Calculations on MnZrO3 (space group R-3) with r²SCAN+U shifted to the HSE06 gap yield a refractive index at long wavelengths of 2.05, an electronic permittivity of 4.19, a refractive index at 589 nm of 2.09, a birefringence at long wavelengths of 0.088, a birefringence at 589 nm of 0.094 and a Abbe number of 32.
Calculations on Zn₇P₁₀ (space group Fdd2) with r²SCAN shifted to the HSE06 gap yield a refractive index at long wavelengths of 3.36, an electronic permittivity of 11.3, a refractive index at 589 nm of 3.88, a birefringence at long wavelengths of 0.126, a birefringence at 589 nm of 0.189 and an onset of direct absorption at 1 per μm of 2.43 eV.
Calculations on AuYBaSeS₂ (space group Cmcm) with r²SCAN+rVV10 shifted to the HSE06 gap yield a refractive index at long wavelengths of 2.58, an electronic permittivity of 6.68, a refractive index at 589 nm of 2.79, a birefringence at long wavelengths of 0.065, a birefringence at 589 nm of 0.094 and an onset of direct absorption at 1 per μm of 2.47 eV.
With r²SCAN shifted to the HSE06 gap, we obtain for CuInZrSe2S (space group Cmcm) a refractive index at long wavelengths of 3.54, an electronic permittivity of 12.5, a refractive index at 589 nm of 4.24, a birefringence at long wavelengths of 0.152, a birefringence at 589 nm of 1.184 and an onset of direct absorption at 1 per μm of 1.06 eV.
With r²SCAN+rVV10 shifted to the HSE06 gap, we obtain for CeLa₃Na₄Se₈ (space group R3̄m) a refractive index at long wavelengths of 2.17, an electronic permittivity of 4.71, a refractive index at 589 nm of 2.25, a birefringence at long wavelengths of 0.103, a birefringence at 589 nm of 0.118 and a Abbe number of 21.
Calculations on monoclinic lithium metavanadate with r²SCAN shifted to the HSE06 gap yield a refractive index at long wavelengths of 2.01, an electronic permittivity of 4.05, a refractive index at 589 nm of 2.07, a birefringence at long wavelengths of 0.154, a birefringence at 589 nm of 0.159 and a Abbe number of 23.
With r²SCAN+rVV10 shifted to the HSE06 gap, we obtain for Sr₄SBr₆ (space group P4₂/nmc) a refractive index at long wavelengths of 1.81, an electronic permittivity of 3.27, a refractive index at 589 nm of 1.84, a birefringence at long wavelengths of 0.007, a birefringence at 589 nm of 0.008 and a Abbe number of 31.
With r²SCAN+U shifted to the HSE06 gap, we obtain for manganese metasilicate (MnSiO₃) (space group P2₁/c) a refractive index at long wavelengths of 1.72, an electronic permittivity of 2.95, a refractive index at 589 nm of 1.74, a birefringence at long wavelengths of 0.029, a birefringence at 589 nm of 0.030 and a Abbe number of 56. When MnSiO3 (rhodonite, P-1) is measured, the refractive index is 1.72 (single crystal, at 589 nm, mean of the principal indices) and the size of the birefringence is 0.014 (at 589 nm).
With r²SCAN shifted to the HSE06 gap, we obtain for GdCuW2O8 (space group P-1) a refractive index at long wavelengths of 2.24, an electronic permittivity of 5.01, a refractive index at 589 nm of 2.36, a birefringence at long wavelengths of 0.177, a birefringence at 589 nm of 0.254 and a Abbe number of 9.9.
With r²SCAN+rVV10 shifted to the HSE06 gap, we obtain for AgSbP₂S₆ (space group P1̄) a refractive index at long wavelengths of 2.73, an electronic permittivity of 7.47, a refractive index at 589 nm of 3.00, a birefringence at long wavelengths of 0.288, a birefringence at 589 nm of 0.389 and an onset of direct absorption at 1 per μm of 2.45 eV.
Calculations on MnBaH₂Cl₈ (space group C2/m) with r²SCAN+U+rVV10 shifted to the HSE06 gap yield a refractive index at long wavelengths of 1.97, an electronic permittivity of 3.90, a refractive index at 589 nm of 2.19, a birefringence at long wavelengths of 0.113, a birefringence at 589 nm of 0.158 and an onset of direct absorption at 1 per μm of 2.09 eV.
Calculations on NaIn2PaBr8 (space group P2/m) with r²SCAN+rVV10 shifted to the HSE06 gap yield a refractive index at long wavelengths of 2.17, an electronic permittivity of 4.71, a refractive index at 589 nm of 2.38, a birefringence at long wavelengths of 0.201, a birefringence at 589 nm of 0.474 and an onset of direct absorption at 1 per μm of 1.55 eV.
Calculations on C₇H₉AuCl₂N (space group C2/m) with r²SCAN+rVV10 shifted to the HSE06 gap yield a refractive index at long wavelengths of 1.89, an electronic permittivity of 3.58, a refractive index at 589 nm of 1.96, a birefringence at long wavelengths of 0.345, a birefringence at 589 nm of 0.412 and an onset of direct absorption at 1 per μm of 2.81 eV.
With r²SCAN+rVV10 shifted to the HSE06 gap, we obtain for KSeH (space group R3m) a refractive index at long wavelengths of 1.78, an electronic permittivity of 3.18, a refractive index at 589 nm of 1.84, a birefringence at long wavelengths of 0.021, a birefringence at 589 nm of 0.010 and a Abbe number of 20.
With r²SCAN+U shifted to the HSE06 gap, we obtain for Fe₃TiSn₂P₆O₂₄ (space group R3) a refractive index at long wavelengths of 1.94, an electronic permittivity of 3.75, a refractive index at 589 nm of 2.01, a birefringence at long wavelengths of 0.105, a birefringence at 589 nm of 0.062 and an onset of direct absorption at 1 per μm of 1.31 eV.
Calculations on CaCu3O4 (space group Pm-3n) with r²SCAN shifted to the HSE06 gap yield a refractive index at long wavelengths of 2.62, an electronic permittivity of 6.86, a refractive index at 589 nm of 2.94, an onset of direct absorption at 1 per μm of 2.79 eV, a calculated onset above band gap of 0.39 eV and an onset of direct absorption at 10 per μm of 2.87 eV.